intermetallic La2AgCu in Pmc21, no. 26, (110) facet, 11.0 Å slab; BEEF-vdW (remark: doubtful: it includes the strain energy of another functional's geometry); surface energy: 1.0 J/m²
AlGa4As4Sb in R3m, no. 160, (11-20) facet, 4.1 Å slab; LDA (remark: doubtful: it includes the strain energy of another functional's geometry); surface energy: 0.6 J/m²
Au2Zn2In in I4/mmm, (100) surface, 9.2 Å film; BEEF-vdW (remark: doubtful: it includes the strain energy of another functional's geometry); surface energy: 0.7 J/m²
Mn2ZrGe2 (manganese zirconium germanide) in I4/mmm, no. 139, (100) facet, 3.8 Å slab; r2SCAN+rVV10 (remark: doubtful: it includes the strain energy of another functional's geometry); surface energy: 1.7 J/m²